DFT results

[r2SCAN+rVV10] H-Si(100) surface (2×1, 1 H on each dimer atom), etch step H(g) → H (on the site's neighbour Si), with none of the surface's bonds parted, though Si-Si is stretched to 2.9 Å (the first reaction of H• near the C-Si back bond of (*Si)2(*SiH)CH; C in place of the reacting Si atom), 1.18 nm² supercell: product Si-H bond length (new bond) = 1.52 Å